{"formula": "AlCuPt₂", "sg": "I4/mmm", "xc": "PET-MAD-S 1.6 (machine-learned potential)", "ΔE_f [eV/atom]": -0.77}